Relaxed structures from a DFT study of interstitial B at the Σ5 (310)[001] symmetric tilt grain boundary in CsCl-type NiAl; one B atom per 0.52 nm² of boundary, pulled along its normal at 0 K with the lateral lattice held, 112-site bicrystal 5.7 Å across at its narrowest with boundaries 13 Å apart

They can include metastable forms, forms that only their symmetry keeps from distorting, and reference structures, such as a clean host or a free molecule. Many lattices were held, and may come from another functional. Learned potentials proposed many of the starting structures, and made any amorphous part.

A periodic cell (56 Al and 56 Ni atoms), relaxed in r2SCAN with the lattice held, which leaves a tensile stress of 21.3 GPa along z:
112
Lattice="5.7241 0 0 2.862 9.0506 0 0 0 30.2434" pbc="T T T"
Ni 2.866 0.778 0.006
Al 4.294 5.253 -0.002
Al 7.155 5.253 0
Al 1.429 2.353 1.478
Al 4.294 2.354 1.478
Ni 2.863 6.784 1.557
Ni 5.724 6.785 1.555
Ni 2.861 4.242 2.336
Ni 5.723 4.244 2.324
Al 4.292 8.742 2.284
Al 7.154 8.741 2.284
Ni 2.861 1.546 3.487
Ni 5.723 1.547 3.495
Al 4.293 6.089 3.496
Al 7.153 6.089 3.495
Al 1.429 3.435 4.44
Al 4.291 3.435 4.44
Ni 2.861 7.985 4.424
Ni 5.723 7.986 4.428
Al 1.429 0.778 5.515
Al 4.291 0.778 5.515
Ni 2.859 5.288 5.501
Ni 5.721 5.29 5.506
Ni 2.859 2.649 6.52
Ni 5.721 2.647 6.512
Al 4.29 7.176 6.51
Al 7.153 7.176 6.51
Ni 2.859 0.002 7.558
Ni 5.721 0.002 7.559
Al 4.29 4.526 7.559
Al 7.152 4.526 7.559
Al 1.427 1.877 8.607
Al 4.29 1.878 8.607
Ni 2.859 6.406 8.599
Ni 5.721 6.405 8.594
Ni 2.859 3.763 9.615
Ni 5.721 3.764 9.618
Al 4.29 8.275 9.6
Al 7.151 8.275 9.601
Ni 2.858 1.066 10.693
Ni 5.72 1.067 10.694
Al 4.29 5.62 10.674
Al 7.152 5.619 10.674
Al 1.427 2.964 11.621
Al 4.289 2.964 11.621
Ni 2.858 7.508 11.624
Ni 5.72 7.509 11.628
Al 1.427 0.314 12.838
Al 4.29 0.314 12.837
Ni 2.859 4.813 12.779
Ni 5.721 4.814 12.775
Ni 2.858 2.274 13.564
Ni 5.719 2.274 13.563
Al 4.289 6.7 13.636
Al 7.152 6.7 13.636
Al 1.427 3.801 15.128
Al 4.289 3.8 15.128
Ni 2.856 8.274 15.126
Ni 5.717 8.274 15.119
Al 4.291 6.692 16.599
Al 7.152 6.692 16.599
Ni 2.859 2.259 16.674
Ni 5.721 2.258 16.673
Al 1.429 0.303 17.402
Al 4.291 0.303 17.403
Ni 2.86 4.801 17.449
Ni 5.722 4.801 17.445
Al 1.428 2.956 18.612
Al 4.291 2.956 18.613
Ni 2.86 7.5 18.61
Ni 5.722 7.5 18.612
Ni 2.86 1.061 19.543
Ni 5.722 1.061 19.543
Al 4.292 5.611 19.558
Al 7.154 5.611 19.558
Ni 2.861 3.757 20.617
Ni 5.723 3.756 20.621
Al 4.291 8.269 20.634
Al 7.154 8.269 20.634
Al 1.43 1.872 21.628
Al 4.292 1.872 21.628
Ni 2.862 6.399 21.634
Ni 5.724 6.4 21.631
Al 1.431 4.522 22.675
Al 4.292 4.522 22.675
Ni 2.862 9.047 22.678
Ni 5.724 9.047 22.676
Ni 2.861 2.645 23.719
Ni 5.723 2.645 23.709
Al 4.294 7.172 23.723
Al 7.155 7.172 23.723
Al 1.431 0.775 24.718
Al 4.294 0.775 24.718
Ni 2.861 5.286 24.73
Ni 5.724 5.286 24.733
Al 1.431 3.431 25.792
Al 4.293 3.432 25.792
Ni 2.863 7.984 25.804
Ni 5.725 7.983 25.81
Ni 2.863 1.544 26.738
Ni 5.725 1.542 26.747
Al 4.293 6.087 26.737
Al 7.156 6.087 26.736
Ni 2.862 4.241 27.904
Ni 5.724 4.239 27.893
Al 4.293 8.738 27.952
Al 7.156 8.738 27.952
Ni 2.863 6.78 28.678
Ni 5.725 6.779 28.676
Al 1.433 2.352 28.755
Al 4.293 2.352 28.755
Ni 5.728 0.777 30.228

A periodic cell (56 Al and 56 Ni atoms), relaxed in PBEsol with the lattice held, which leaves a tensile stress of 0.2 GPa along z:
112
Lattice="5.7258 0 0 2.8629 9.0533 0 0 0 26.1361" pbc="T T T"
Ni 2.859 1.03 -0.002
Ni 5.721 1.029 -0.002
Al 4.29 5.403 -0.002
Al 7.153 5.403 -0.002
Ni 2.86 7.194 1.178
Ni 5.723 7.194 1.177
Al 1.428 2.724 1.271
Al 4.291 2.724 1.271
Al 1.428 0.003 1.828
Al 4.291 0.003 1.828
Ni 2.86 4.581 2.004
Ni 5.724 4.58 2.005
Al 4.292 6.342 2.913
Al 7.155 6.342 2.913
Ni 2.86 1.763 2.957
Ni 5.723 1.763 2.957
Ni 2.86 8.18 3.72
Ni 5.723 8.18 3.72
Al 1.43 3.619 3.849
Al 4.292 3.619 3.849
Al 1.429 0.892 4.731
Al 4.292 0.892 4.731
Ni 2.861 5.438 4.723
Ni 5.724 5.438 4.722
Al 4.293 7.27 5.578
Al 7.156 7.27 5.579
Ni 2.862 2.694 5.681
Ni 5.724 2.694 5.681
Ni 2.862 0.002 6.533
Ni 5.725 0.002 6.533
Al 4.294 4.529 6.532
Al 7.157 4.529 6.532
Ni 2.863 6.363 7.385
Ni 5.726 6.363 7.384
Al 1.431 1.788 7.487
Al 4.294 1.788 7.487
Ni 2.864 3.62 8.342
Ni 5.726 3.621 8.342
Al 4.295 8.165 8.335
Al 7.158 8.165 8.335
Al 4.295 5.439 9.216
Al 7.158 5.439 9.217
Ni 2.864 0.877 9.346
Ni 5.727 0.877 9.346
Ni 2.864 7.295 10.109
Ni 5.727 7.295 10.109
Al 1.433 2.716 10.151
Al 4.296 2.716 10.151
Ni 2.864 4.477 11.061
Ni 5.727 4.477 11.06
Al 1.434 0.001 11.239
Al 4.296 0.001 11.239
Al 4.296 6.333 11.794
Al 7.159 6.333 11.795
Ni 2.865 1.865 11.887
Ni 5.728 1.865 11.887
Al 1.434 3.653 13.067
Al 4.297 3.653 13.067
Ni 2.866 8.026 13.067
Ni 5.729 8.026 13.068
Ni 2.865 1.86 14.245
Ni 5.728 1.86 14.245
Al 4.297 6.331 14.339
Al 7.16 6.331 14.34
Al 4.297 9.051 14.898
Al 7.16 9.051 14.898
Ni 2.864 4.474 15.072
Ni 5.727 4.474 15.073
Al 1.433 2.713 15.981
Al 4.296 2.713 15.981
Ni 2.865 7.292 16.026
Ni 5.727 7.292 16.025
Ni 2.864 0.875 16.788
Ni 5.727 0.875 16.788
Al 4.295 5.437 16.917
Al 7.158 5.437 16.917
Ni 2.864 3.618 17.79
Ni 5.726 3.618 17.79
Al 4.295 8.163 17.799
Al 7.158 8.163 17.799
Al 1.431 1.786 18.646
Al 4.294 1.786 18.646
Ni 2.863 6.362 18.749
Ni 5.726 6.362 18.749
Ni 2.863 0.001 19.601
Ni 5.725 0.001 19.601
Al 4.294 4.527 19.6
Al 7.157 4.527 19.6
Ni 2.862 2.693 20.452
Ni 5.725 2.693 20.453
Al 4.293 7.269 20.555
Al 7.156 7.269 20.555
Al 1.429 0.892 21.402
Al 4.292 0.892 21.402
Ni 2.861 5.437 21.41
Ni 5.724 5.436 21.41
Al 1.43 3.618 22.284
Al 4.293 3.618 22.284
Ni 2.86 8.18 22.413
Ni 5.724 8.18 22.413
Ni 2.86 1.763 23.176
Ni 5.723 1.763 23.176
Al 4.292 6.342 23.22
Al 7.155 6.342 23.22
Ni 2.86 4.581 24.129
Ni 5.724 4.581 24.129
Al 1.428 0.003 24.304
Al 4.291 0.004 24.305
Al 1.428 2.724 24.862
Al 4.291 2.724 24.862
Ni 2.86 7.194 24.956
Ni 5.723 7.194 24.955

A periodic cell (56 Al and 56 Ni atoms), relaxed in PBEsol with the lattice held, which leaves a tensile stress of 6.7 GPa along z:
112
Lattice="5.7258 0 0 2.8629 9.0533 0 0 0 26.9201" pbc="T T T"
Ni 2.857 0.948 -0.001
Ni 5.72 0.947 -0.002
Al 7.151 5.35 -0.002
Al 4.288 5.35 -0.002
Ni 2.858 7.134 1.21
Ni 5.721 7.134 1.21
Al 1.426 2.657 1.302
Al 4.289 2.657 1.302
Al 4.289 9.007 1.902
Al 7.152 9.007 1.902
Ni 2.858 4.525 2.054
Ni 5.721 4.524 2.054
Al 4.29 6.3 3.002
Al 7.152 6.3 3.002
Ni 2.858 1.73 3.053
Ni 5.721 1.73 3.054
Ni 2.858 8.145 3.829
Ni 5.721 8.145 3.828
Al 1.427 3.589 3.957
Al 4.29 3.589 3.957
Al 1.427 0.872 4.877
Al 4.29 0.872 4.876
Ni 2.859 5.411 4.859
Ni 5.721 5.411 4.859
Al 4.291 7.254 5.746
Al 7.153 7.254 5.746
Ni 2.859 2.686 5.842
Ni 5.722 2.685 5.842
Ni 2.859 0.005 6.729
Ni 5.723 0.005 6.727
Al 4.291 4.532 6.728
Al 7.154 4.532 6.727
Ni 2.86 6.377 7.614
Ni 5.723 6.378 7.614
Al 1.428 1.809 7.71
Al 4.292 1.809 7.71
Ni 2.861 3.653 8.595
Ni 5.724 3.652 8.595
Al 4.292 8.191 8.58
Al 7.155 8.191 8.579
Al 4.292 5.474 9.499
Al 7.155 5.474 9.499
Ni 2.861 0.917 9.627
Ni 5.724 0.917 9.628
Ni 2.861 7.333 10.403
Ni 5.724 7.333 10.402
Al 1.43 2.763 10.452
Al 4.292 2.763 10.452
Ni 2.861 4.538 11.4
Ni 5.723 4.538 11.401
Al 1.43 0.056 11.555
Al 4.293 0.056 11.555
Ni 2.861 1.93 12.244
Ni 5.724 1.93 12.244
Al 4.293 6.405 12.154
Al 7.156 6.405 12.154
Al 1.43 3.71 13.458
Al 4.293 3.71 13.458
Ni 2.862 8.113 13.458
Ni 5.725 8.113 13.459
Ni 2.861 1.927 14.67
Ni 5.723 1.927 14.67
Al 4.293 6.403 14.763
Al 7.156 6.404 14.762
Al 1.43 0.053 15.362
Al 4.293 0.054 15.362
Ni 2.86 4.535 15.514
Ni 5.724 4.536 15.515
Al 1.429 2.761 16.463
Al 4.292 2.761 16.463
Ni 2.861 7.331 16.514
Ni 5.724 7.331 16.514
Ni 2.861 0.915 17.289
Ni 5.723 0.915 17.288
Al 4.292 5.472 17.417
Al 7.154 5.472 17.417
Ni 5.723 3.65 18.32
Ni 2.86 3.65 18.32
Al 4.292 8.189 18.337
Al 7.155 8.189 18.337
Al 1.428 1.807 19.206
Al 4.291 1.807 19.206
Ni 2.859 6.375 19.302
Ni 5.723 6.375 19.302
Ni 2.859 0.003 20.187
Ni 5.722 0.002 20.189
Al 4.291 4.529 20.188
Al 7.153 4.528 20.187
Ni 2.859 2.683 21.074
Ni 5.721 2.683 21.075
Al 4.29 7.251 21.17
Al 7.153 7.251 21.17
Al 1.427 0.869 22.04
Al 4.289 0.869 22.04
Ni 2.858 5.408 22.055
Ni 5.721 5.408 22.055
Al 1.427 3.586 22.959
Al 4.29 3.586 22.959
Ni 2.858 8.143 23.087
Ni 5.721 8.143 23.088
Ni 2.858 1.727 23.863
Ni 5.721 1.727 23.863
Al 4.289 6.297 23.911
Al 7.152 6.297 23.911
Ni 2.858 4.522 24.861
Ni 5.721 4.523 24.861
Al 4.289 9.004 25.015
Al 7.151 9.004 25.016
Al 1.425 2.655 25.614
Al 4.288 2.655 25.614
Ni 2.858 7.13 25.704
Ni 5.72 7.129 25.704

A periodic cell (56 Al and 56 Ni atoms), relaxed in PBEsol with the lattice held, which leaves a tensile stress of 11.7 GPa along z:
112
Lattice="5.7258 0 0 2.8629 9.0533 0 0 0 27.7042" pbc="T T T"
Ni 5.72 7.05 1.244
Ni 2.857 7.05 1.244
Al 1.425 2.566 1.333
Al 4.288 2.566 1.332
Al 4.288 8.935 1.979
Al 7.151 8.935 1.979
Ni 2.858 4.452 2.095
Ni 5.72 4.451 2.097
Al 4.289 6.242 3.091
Al 7.152 6.242 3.091
Ni 2.857 1.678 3.151
Ni 5.72 1.678 3.15
Ni 2.857 8.094 3.953
Ni 5.72 8.093 3.952
Al 1.427 3.547 4.057
Al 4.289 3.547 4.057
Al 1.426 0.839 5.02
Al 4.289 0.839 5.02
Ni 2.857 5.373 4.995
Ni 5.722 5.374 4.994
Al 4.29 7.226 5.921
Al 7.153 7.227 5.921
Ni 2.858 2.672 5.988
Ni 5.721 2.672 5.989
Ni 2.859 0.003 6.922
Ni 5.721 0.002 6.921
Al 4.29 4.529 6.922
Al 7.153 4.529 6.922
Al 1.427 1.831 7.923
Al 4.29 1.831 7.923
Ni 2.859 6.385 7.855
Ni 5.722 6.385 7.856
Ni 2.859 3.685 8.85
Ni 5.722 3.684 8.85
Al 4.291 8.219 8.823
Al 7.154 8.219 8.823
Al 4.291 5.511 9.787
Al 7.154 5.511 9.787
Ni 2.86 0.964 9.891
Ni 5.723 0.965 9.892
Ni 2.861 7.381 10.694
Ni 5.723 7.38 10.693
Al 1.428 2.816 10.753
Al 4.291 2.816 10.753
Ni 2.86 4.607 11.748
Ni 5.723 4.606 11.748
Al 1.429 0.123 11.865
Al 4.292 0.123 11.865
Al 4.292 6.491 12.511
Al 7.155 6.491 12.511
Ni 2.86 2.008 12.6
Ni 5.723 2.007 12.6
Al 1.429 3.776 13.848
Al 4.292 3.776 13.848
Ni 2.86 8.212 13.848
Ni 5.723 8.212 13.849
Ni 2.859 2.007 15.095
Ni 5.723 2.007 15.095
Al 4.292 6.491 15.184
Al 7.155 6.491 15.184
Al 1.429 0.122 15.831
Al 4.292 0.123 15.831
Ni 2.86 4.606 15.948
Ni 5.722 4.606 15.947
Al 1.428 2.815 16.943
Al 4.291 2.815 16.943
Ni 2.86 7.38 17.002
Ni 5.723 7.38 17.002
Ni 2.86 0.964 17.804
Ni 5.723 0.964 17.804
Al 4.291 5.51 17.908
Al 7.154 5.511 17.908
Ni 2.859 3.684 18.845
Ni 5.723 3.684 18.846
Al 4.291 8.218 18.872
Al 7.154 8.219 18.872
Al 1.427 1.831 19.773
Al 4.29 1.831 19.773
Ni 2.858 6.385 19.839
Ni 5.722 6.385 19.839
Ni 2.858 0.002 20.773
Ni 5.721 0.002 20.774
Al 4.29 4.529 20.774
Al 7.153 4.528 20.774
Ni 2.858 2.672 21.708
Ni 5.721 2.671 21.708
Al 4.289 7.226 21.774
Al 7.153 7.226 21.774
Al 1.426 0.838 22.675
Al 4.289 0.838 22.675
Ni 2.858 5.373 22.702
Ni 5.72 5.373 22.702
Al 1.426 3.546 23.639
Al 4.289 3.546 23.639
Ni 2.857 8.093 23.744
Ni 5.72 8.093 23.744
Ni 2.857 1.677 24.546
Ni 5.72 1.677 24.545
Al 4.289 6.241 24.605
Al 7.151 6.241 24.605
Ni 2.857 4.451 25.599
Ni 5.72 4.451 25.601
Al 4.288 8.934 25.718
Al 7.151 8.934 25.718
Al 1.424 2.565 26.364
Al 4.288 2.566 26.363
Ni 2.857 7.049 26.452
Ni 5.72 7.049 26.452
Ni 2.857 0.845 27.7
Ni 5.72 0.845 27.7
Al 4.287 5.281 27.7
Al 7.15 5.281 27.7

A periodic cell (56 Al and 56 Ni atoms), relaxed in PBEsol with the lattice held, which leaves a tensile stress of 15.7 GPa along z:
112
Lattice="5.7258 0 0 2.8629 9.0533 0 0 0 28.4883" pbc="T T T"
Ni 2.859 6.962 1.279
Ni 5.721 6.962 1.279
Al 1.426 2.475 1.365
Al 4.29 2.476 1.365
Ni 2.857 4.377 2.138
Ni 5.722 4.378 2.134
Al 4.289 8.857 2.056
Al 7.153 8.857 2.055
Ni 2.858 1.619 3.246
Ni 5.72 1.62 3.249
Al 4.29 6.184 3.178
Al 7.152 6.184 3.178
Ni 2.858 8.04 4.085
Ni 5.721 8.04 4.084
Al 1.426 3.503 4.156
Al 4.289 3.502 4.156
Ni 2.858 5.338 5.128
Ni 5.72 5.34 5.129
Al 1.427 0.806 5.165
Al 4.289 0.806 5.165
Ni 2.858 2.662 6.135
Ni 5.721 2.661 6.135
Al 4.29 7.201 6.099
Al 7.152 7.2 6.099
Al 4.29 4.525 7.115
Al 7.153 4.525 7.115
Ni 5.721 9.051 7.115
Ni 8.584 9.05 7.115
Al 1.426 1.849 8.133
Al 4.289 1.848 8.132
Ni 2.858 6.387 8.098
Ni 5.721 6.388 8.097
Ni 2.858 3.711 9.102
Ni 5.722 3.711 9.1
Al 4.289 8.243 9.066
Al 7.153 8.243 9.066
Ni 2.859 1.009 10.146
Ni 5.722 1.009 10.148
Al 4.29 5.548 10.076
Al 7.152 5.547 10.076
Ni 2.858 7.431 10.985
Ni 5.721 7.431 10.985
Al 1.427 2.866 11.052
Al 4.29 2.865 11.052
Ni 2.859 4.673 12.092
Ni 5.721 4.672 12.095
Al 1.427 0.193 12.177
Al 4.29 0.193 12.177
Al 4.29 6.574 12.867
Al 7.153 6.573 12.867
Ni 2.858 2.09 12.951
Ni 5.722 2.089 12.951
Al 1.428 3.836 14.239
Al 4.291 3.837 14.238
Ni 2.859 8.294 14.239
Ni 5.722 8.294 14.239
Ni 2.859 2.084 15.522
Ni 5.721 2.085 15.522
Al 4.29 6.572 15.61
Al 7.154 6.571 15.609
Al 1.427 0.19 16.301
Al 4.291 0.19 16.301
Ni 2.859 4.669 16.38
Ni 5.721 4.67 16.381
Al 1.427 2.863 17.421
Al 4.29 2.863 17.421
Ni 2.859 7.428 17.492
Ni 5.722 7.428 17.491
Ni 2.859 1.008 18.328
Ni 5.722 1.008 18.331
Al 4.289 5.545 18.4
Al 7.153 5.545 18.4
Ni 2.859 3.708 19.373
Ni 5.721 3.708 19.372
Al 4.29 8.241 19.41
Al 7.153 8.241 19.41
Al 1.427 1.846 20.343
Al 4.289 1.846 20.343
Ni 2.858 6.386 20.379
Ni 5.721 6.385 20.378
Al 4.29 4.522 21.359
Al 7.153 4.522 21.359
Ni 5.721 9.049 21.363
Ni 8.585 9.05 21.359
Ni 2.858 2.66 22.341
Ni 5.722 2.659 22.34
Al 4.29 7.198 22.377
Al 7.153 7.198 22.376
Al 1.426 0.804 23.312
Al 4.29 0.805 23.311
Ni 2.858 5.336 23.344
Ni 5.721 5.336 23.346
Al 1.427 3.5 24.32
Al 4.29 3.5 24.32
Ni 2.858 8.039 24.393
Ni 5.721 8.039 24.39
Ni 2.859 1.618 25.228
Ni 5.721 1.618 25.23
Al 4.29 6.183 25.296
Al 7.153 6.182 25.297
Ni 2.859 4.377 26.342
Ni 5.722 4.375 26.336
Al 4.29 8.856 26.42
Al 7.152 8.855 26.421
Al 1.427 2.475 27.111
Al 4.289 2.475 27.111
Ni 2.859 6.96 27.196
Ni 5.721 6.959 27.195
Ni 2.858 0.754 28.484
Ni 5.722 0.753 28.479
Al 4.289 5.211 28.482
Al 7.152 5.212 28.482

A periodic cell (56 Al and 56 Ni atoms), relaxed in PBEsol with the lattice held, which leaves a tensile stress of 18.9 GPa along z:
112
Lattice="5.7258 0 0 2.8629 9.0533 0 0 0 29.2724" pbc="T T T"
Ni 2.86 6.882 1.336
Ni 5.723 6.883 1.335
Al 1.428 2.406 1.398
Al 4.291 2.406 1.399
Al 4.292 8.793 2.125
Al 7.154 8.793 2.125
Ni 2.86 4.313 2.19
Ni 5.723 4.314 2.181
Ni 2.859 1.57 3.341
Ni 5.722 1.57 3.34
Al 4.292 6.134 3.273
Al 7.154 6.134 3.273
Ni 2.86 7.999 4.211
Ni 5.723 8 4.216
Al 1.428 3.464 4.26
Al 4.292 3.464 4.26
Al 1.428 0.783 5.309
Al 4.292 0.783 5.309
Ni 2.859 5.311 5.266
Ni 5.723 5.313 5.272
Ni 2.86 2.654 6.288
Ni 5.723 2.655 6.289
Al 4.291 7.182 6.274
Al 7.155 7.182 6.275
Al 4.291 4.523 7.309
Al 7.155 4.523 7.309
Ni 5.723 9.049 7.306
Ni 8.585 9.051 7.313
Al 1.429 1.864 8.343
Al 4.29 1.864 8.343
Ni 2.86 6.391 8.329
Ni 5.722 6.391 8.329
Ni 5.723 3.733 9.346
Al 4.292 8.263 9.308
Al 7.154 8.263 9.309
Ni 2.861 3.736 9.353
Ni 2.86 1.048 10.407
Ni 5.724 1.047 10.396
Al 4.292 5.582 10.359
Al 7.154 5.582 10.358
Al 1.427 2.913 11.346
Al 4.293 2.912 11.346
Ni 2.861 7.476 11.277
Ni 5.724 7.476 11.275
Ni 2.86 4.733 12.426
Ni 5.723 4.731 12.441
Al 1.429 0.253 12.49
Al 4.292 0.253 12.49
Al 4.292 6.641 13.218
Al 7.154 6.64 13.218
Ni 2.86 2.163 13.283
Ni 5.723 2.162 13.287
Al 1.43 3.877 14.627
Al 4.293 3.878 14.627
Ni 2.859 8.346 14.619
Ni 5.722 8.344 14.634
Ni 2.861 2.163 15.97
Ni 5.723 2.163 15.971
Al 4.292 6.642 16.036
Al 7.156 6.642 16.036
Al 1.429 0.254 16.765
Al 4.292 0.254 16.766
Ni 2.861 4.732 16.817
Ni 5.724 4.733 16.822
Al 1.429 2.914 17.909
Al 4.292 2.914 17.909
Ni 2.861 7.478 17.98
Ni 5.725 7.478 17.977
Ni 5.724 1.05 18.854
Ni 2.861 1.051 18.851
Al 4.292 5.584 18.895
Al 7.155 5.583 18.895
Ni 2.861 3.737 19.906
Ni 5.724 3.736 19.906
Al 4.293 8.265 19.946
Al 7.155 8.266 19.946
Al 1.43 1.867 20.912
Al 4.292 1.867 20.913
Ni 2.861 6.393 20.922
Ni 5.723 6.393 20.923
Ni 5.724 0.001 21.944
Al 4.292 4.526 21.946
Al 7.155 4.526 21.945
Ni 5.723 9.052 21.947
Ni 2.861 2.66 22.967
Ni 5.724 2.66 22.966
Al 4.292 7.185 22.977
Al 7.156 7.185 22.976
Al 1.429 0.787 23.944
Al 4.292 0.787 23.944
Ni 2.861 5.316 23.986
Ni 5.723 5.317 23.987
Al 1.429 3.469 24.996
Al 4.292 3.47 24.995
Ni 2.86 8.001 25.035
Ni 5.723 8.001 25.032
Ni 2.86 1.574 25.91
Ni 5.724 1.574 25.911
Al 4.292 6.138 25.983
Al 7.155 6.138 25.983
Ni 2.862 4.321 27.074
Ni 5.724 4.321 27.072
Al 4.292 8.798 27.122
Al 7.154 8.799 27.122
Al 1.429 2.41 27.853
Al 4.292 2.41 27.853
Ni 2.86 6.891 27.923
Ni 5.724 6.891 27.922
Ni 2.861 0.704 29.259
Ni 5.724 0.704 29.258
Al 4.291 5.172 29.262
Al 7.154 5.171 29.263

A periodic cell (56 Al and 56 Ni atoms), relaxed in PBEsol with the lattice held, which leaves a tensile stress of 21.0 GPa along z:
112
Lattice="5.7258 0 0 2.8629 9.0533 0 0 0 30.0565" pbc="T T T"
Ni 5.725 0.707 0.005
Al 1.43 2.356 1.444
Al 4.29 2.356 1.444
Ni 2.859 6.805 1.446
Ni 5.722 6.805 1.448
Al 4.291 8.743 2.209
Al 7.153 8.743 2.21
Ni 2.86 4.261 2.251
Ni 5.723 4.26 2.255
Ni 2.859 1.534 3.446
Ni 5.723 1.534 3.441
Al 4.29 6.093 3.403
Al 7.154 6.093 3.403
Al 1.428 3.436 4.379
Al 4.291 3.435 4.379
Ni 2.859 7.976 4.363
Ni 5.721 7.977 4.361
Ni 2.859 5.293 5.43
Ni 5.722 5.293 5.429
Al 1.427 0.772 5.46
Al 4.292 0.773 5.46
Ni 2.859 2.652 6.454
Ni 5.723 2.653 6.458
Al 4.292 7.175 6.454
Al 7.154 7.174 6.453
Ni 2.86 0 7.504
Ni 5.723 -0.001 7.505
Al 4.291 4.525 7.502
Al 7.154 4.525 7.502
Ni 2.86 6.399 8.545
Al 1.429 1.877 8.552
Al 4.291 1.877 8.553
Ni 5.723 6.399 8.55
Al 4.291 8.279 9.546
Al 7.154 8.278 9.546
Ni 2.86 3.761 9.578
Ni 5.724 3.759 9.572
Ni 2.861 1.074 10.647
Ni 5.724 1.073 10.64
Al 4.292 5.617 10.627
Al 7.154 5.617 10.626
Al 1.428 2.959 11.599
Al 4.293 2.959 11.598
Ni 2.861 7.518 11.568
Ni 5.723 7.517 11.563
Ni 2.86 4.793 12.74
Al 1.429 0.309 12.798
Al 4.292 0.309 12.799
Ni 5.723 4.79 12.757
Ni 5.723 2.248 13.556
Ni 2.861 2.251 13.553
Al 4.293 6.694 13.564
Al 7.153 6.694 13.563
Al 1.429 3.868 15.02
Al 4.291 3.869 15.02
Ni 2.857 8.336 15.008
Ni 5.721 8.336 15.035
Ni 2.859 2.24 16.478
Ni 5.722 2.243 16.481
Al 4.289 6.69 16.473
Al 7.155 6.689 16.473
Al 1.428 0.303 17.241
Al 4.292 0.303 17.239
Ni 2.859 4.783 17.272
Ni 5.722 4.787 17.292
Al 1.429 2.954 18.434
Al 4.29 2.954 18.435
Ni 2.86 7.511 18.477
Ni 5.723 7.512 18.468
Ni 2.86 1.07 19.393
Ni 5.723 1.072 19.395
Al 4.291 5.611 19.409
Al 7.154 5.611 19.409
Ni 2.859 3.753 20.465
Ni 5.723 3.755 20.457
Al 4.292 8.274 20.49
Al 7.153 8.274 20.49
Al 1.427 1.873 21.484
Al 4.292 1.873 21.484
Ni 2.86 6.395 21.482
Ni 5.722 6.393 21.493
Al 4.291 4.522 22.534
Al 7.154 4.521 22.533
Ni 5.722 9.048 22.534
Ni 8.585 9.048 22.531
Ni 2.859 2.649 23.574
Ni 5.722 2.648 23.584
Al 4.29 7.17 23.583
Al 7.155 7.17 23.583
Al 1.428 0.769 24.576
Al 4.291 0.769 24.576
Ni 2.86 5.289 24.611
Ni 5.722 5.29 24.603
Al 1.428 3.431 25.656
Al 4.291 3.431 25.656
Ni 2.859 7.971 25.676
Ni 5.722 7.973 25.671
Ni 2.859 1.529 26.597
Ni 5.722 1.529 26.59
Al 4.293 6.088 26.632
Al 7.152 6.088 26.632
Ni 2.86 4.253 27.77
Ni 5.722 4.258 27.789
Al 4.291 8.739 27.827
Al 7.154 8.739 27.827
Al 1.427 2.352 28.592
Al 4.293 2.352 28.593
Ni 2.859 6.798 28.586
Ni 5.723 6.802 28.59
Ni 2.861 0.709 30.037
Al 4.291 5.175 30.047
Al 7.153 5.175 30.047
